Computed values

Crystal & Case & Functional & Remark & Segregation energy from the 6th layer to the outermost layer, negative when segregation is favoured [eV] & 6th-to-2nd-layer segregation energy, negative when segregation is favoured [eV] & Total-energy difference E_3rd layer − E_6th layer [eV] & E(layer 4) − E(layer 6) [eV] \\
\hline
bare InAs(110) & neutral Cd atom on In's site, surface supercell of 1.57 nm² & RPBE//r2SCAN+rVV10 & r2SCAN+rVV10 missed its lab check & -0.03 & 0.00 & 0.04 & 0.00 \\
clean AlAs(110) & neutral O atom on As's site, 1.36 nm² cell & RPBE//r2SCAN+rVV10 & r2SCAN+rVV10 missed its lab check; includes a rearrangement of the surface; the dopant has lost some of that site's bonds & -1.08 & -0.78 & 0.03 & -0.24 \\
bare InN(10-10) & neutral As atom on N's site, surface supercell of 1.61 nm² & rev-vdW-DF2//r2SCAN+rVV10 & r2SCAN+rVV10 missed its lab check & -2.16 & -0.50 & -0.36 & -0.06 \\
bare GaAs(110) & neutral Bi atom on As's site, surface supercell of 1.35 nm² & ωB97M-V//r2SCAN+rVV10 & r2SCAN+rVV10 missed its lab check & -0.78 & -0.10 & -0.12 & -0.02 \\